Q: What does r²SCAN+rVV10 give for a tetragonal PbZr0.5Ti0.5O3(001) thin film (space group P4mm) with vanadium (001) top and bottom electrodes shorted together (17 cation planes thick, ending in (Zr,Ti)O2, ordered alloy, bcc V strained to fit the film, abrupt single-domain model, at the interface that the polarization points away from) (remark: not checked against measurements; the electrode is strained by up to 5.3%)?
A: The number of contacts per unit area between film Zr and electrode V atoms is 15.7 per nm², the smallest interatomic separation between film-side Zr and electrode-side V is 3.10 angstrom and the average Zr(film)–V(electrode) contact distance is 3.23 angstrom.